Cs2Pt3Tl5 (space group R-3m), no spin by r²SCAN → volume 41.0 Å³/atom
BaHgF4 (space group C2/m) by r²SCAN → volume 17.3 Å³/atom
orthorhombic ZnBeS$_{2}$ (space group Pmc2$_{1}$, no. 26), lithium-on-beryllium substitution (Li$_{\mathrm{Be}}$) by a hydrogen-like model (on r2SCAN's band mass) (remark: a hydrogen-like estimate) → dopant acceptor level above the valence-band top 0.14 eV, defect's deepest level, from the nearer band edge 0.14 eV
GaP:Be (N_Be = 10^19 cm⁻³, T$_{growth}$ = 1000 °C, anion share = 0.5) by HSE (33% exact exchange) with charged-cell correction → acceptor level 0.0392 eV
rhombohedral Sn$_{2}$Bi$_{4}$TeSe (space group R3m, no. 160) by rev-vdW-DF2 → net moment 0.00 μB/atom
Ge grown at 875 °C and doped with Ga to 10^20.2 cm⁻³ by VASP (PBEsol) → log10 of the holes per cm³ 20.20, supersaturation -0.611 eV
MnP-type FeP (space group Pnma, no. 62) by r²SCAN → density 6.36 g/cm³, energy above competing phases -74 meV/atom, cohesive energy 4.47 eV/atom, states at Fermi level 0.10 per eV per atom; vs observed: density 6.07 g/cm³ (MnP type, 298 K)
GaSb:Zn (N_Zn = 10^20.15 cm⁻³, T$_{growth}$ = 700 °C, anion share = 1) by VASP (PBEsol with hybrid band edges) → log10 of the holes per cm³ 20.15, log10 of the compensating charge per cm³ 17.97, supersaturation -0.229 eV
trigonal RhPtSb$_{2}$ (space group P$\bar{3}$m1, no. 164) by BEEF-vdW → net moment 0.00 μB/atom
BP with 40% BAs, doped with 10^16.8 cm⁻³ Be, grown at 900 °C with anion share 0 and 10^−3 bar of hydrogen, annealed at 575 °C by VASP (PBEsol with hybrid band edges) (remark: in holes, at the solubility limit) → log10 of the doping limit per cm³ 18.50
tetragonal Ba$_{2}$SbH (space group P4/nmm, no. 129) by HSE → calculated band gap 1.19 eV
Sm2RhSi2 (space group C2/m) by r²SCAN (remark: 4f levels left out) → calculated band gap 0.00 eV
TiCl2 (space group R-3m) by HSE06+D3 → largest atomic moment 1.04 μB, magnetisation 0.00 T
LaSnI (space group P-3m1) by r2SCAN+rVV10 → volume 37.1 Å³/atom
orthorhombic MoTcAs (space group Pnma, no. 62) by r²SCAN → net moment 0.00 μB/atom
cadmium zeolitic imidazolate framework with chlorine in the 2-position and hydrogen in the 4,5-positions by our DFT code (PBE-D3) → stiffness under even strain 4.88 GPa, static permittivity 2.08, density 1.05 g/cm³
rhombohedral MgGeBr$_{4}$ (space group R$\bar{3}$m, no. 166) by HSE → calculated band gap 3.20 eV
H$_{3}$CO-Si(O)(O)-NH-Si-F dimer structure (ε = −1%) by Quantum ESPRESSO (PBE, equivalent core) → Si 2p shift of the right atom 1.89 eV
cubic Li$_{3}$P (space group Fm$\bar{3}$m, no. 225), compare: structure by PBE against the same structure → energy in PBE above the lower structure in its try's report 33 meV per atom
tetragonal Ca$_{2}$Y$_{3}$Au$_{4}$ (space group I4/mmm, no. 139) by r2SCAN+rVV10 → volume 24.8 Å³/atom
trigonal ThAlGeSi (space group P$\bar{3}$m1, no. 164) by r²SCAN → density 7.01 g/cm³, energy above competing phases -29 meV/atom, cohesive energy 5.04 eV/atom, states at Fermi level 0.38 per eV per atom
Zr2SnH3 (space group P4/nmm) by r²SCAN → density 6.33 g/cm³, cohesive energy 4.09 eV/atom, states at Fermi level 0.361 per eV per atom
W9NiC8 (space group P-6m2) by r²SCAN → energy of formation -0.12 eV/atom
ZrO2: monoclinic ZrO2 with 1 C and 2 Si added, and 2 Zr removed, structure 86fc11 by our DFT code (PBEsol) → energy from the start -0.82 eV
CaCrSi4O10 (space group P4/ncc), neutral O vacancy by r2SCAN+U → change of the net moment by a vacancy 0.00 μB
Sr2MgH6 (space group P-3m1), ion: H, by: vacancy, directions: 1 by r2SCAN (on a learned potential's structures, which DFT didn't relax again where its forces were small, with any size correction from that potential's own relaxations) → migration barrier for H by vacancies 0.07 eV
In2Mo3O12 (space group Pbcn) by NEVPT2 → energy of Cr³⁺'s ⁴T2 band 1.89 eV, energy of Cr³⁺'s ⁴T1(F) band 2.88 eV
orthorhombic LaIr$_{2}$B$_{2}$(111) slab (space group Fddd, no. 70) by GGA-PBE → work function 2.71 eV
braggite (PdPt$_{3}$S$_{4}$) by r2SCAN+rVV10 → net moment 0.00 μB/atom
Si: the Si(001) surface with 1 C, 1 Ge and 1 H added, structure b64c11 by our DFT code (PBEsol) → energy from the start -3.90 eV
tetragonal LaMg$_{2}$PdSi(001) slab (space group I4/mmm, no. 139) by r²SCAN → surface energy 0.58 J/m2
TiN/HfO$_{2}$(1.9 nm)/SiO$_{2}$(0.7 nm) MOS structure whose oxygen and contact planes respectively contain 3 N and 4 Mo by our DFT code (r2SCAN) → threshold voltage 0.241 V, channel charge 6.86 10¹²/cm², effective work function 4.45 eV